{"formula": "ordered Ge2.5Si0.5N4", "sg": "R-3m, rhombohedral", "case": "uniaxially strained by -1.2% along [1-100]", "xc": "HSE06@PBE", "theoretical energy gap [eV]": 3.33}
{"formula": "LaTaO4", "sg": "P2/c, monoclinic", "case": "keeping the YTaO4 lattice", "xc": "DFT (PBE)", "electron effective mass [mₑ]": 1.58}
{"formula": "MnVAsP", "sg": "P3m1", "xc": "SevenNet-l3i5 (machine-learned potential)", "remark": "without LO-TO splitting", "ω_max(Γ) [cm⁻¹]": 344}
{"formula": "cubic RbCdF3", "case": "keeping the CsCdF3 lattice", "xc": "DFT (PBEsol)", "remark": "without LO-TO splitting", "ω_max(Γ) [cm⁻¹]": 384}
{"formula": "NaScTi2O6", "sg": "I-42m", "xc": "DFT (PBE)", "cell parameter a [Å]": 5.292, "length of lattice vector c [Å]": 7.775, "ρ [g cm⁻³]": 3.961, "mean distance to the closest neighbouring atom [Å]": 2.034}
{"formula": "SnSi11", "sg": "C222, orthorhombic", "case": "under an applied pressure of 12 GPa", "xc": "WC", "electronic density of states near the Fermi level (within about 0.4 eV) [states/eV per atom]": 0.348}
{"formula": "InGaSeTe", "sg": "R3m, rhombohedral", "case": "(0001) biaxial strain, ε = -3%", "xc": "HSE06@PBE", "theoretical direct band gap [eV]": 1.500}
{"formula": "Fe3Pt3PdNi5", "sg": "Pm, monoclinic", "case": "uniaxially strained by +1.5% along [100]", "xc": "DFT (PBE)", "atomic volume [Å³ per atom]": 13.0}
{"formula": "In3O4", "sg": "Fd-3m", "xc": "DFT (PBE)", "atomic volume [Å³ per atom]": 14.8}
{"formula": "Ba2FeNbO6", "sg": "P4/mmm, tetragonal", "case": "(110) biaxial strain, ε = -0.8%", "xc": "DFT (PBE)", "electronic density of states near the Fermi level (within about 0.2 eV) [states/eV per atom]": 0.214, "near-EF spin polarization [%]": -51.74, "maximum local spin moment [Bohr magnetons]": 3.813, "strain-induced change in total energy [meV per atom]": 1.401, "average in-plane normal stress (+ tensile, − compressive) [GPa]": -2.058}
{"formula": "Zr3WN4", "sg": "P-6m2", "xc": "DFT (PBE)", "atomic volume [Å³ per atom]": 11.6}
{"formula": "Sr2RuNbO6", "sg": "I4/m, tetragonal", "xc": "DFT (PBEsol)", "atomic volume [Å³ per atom]": 12.4}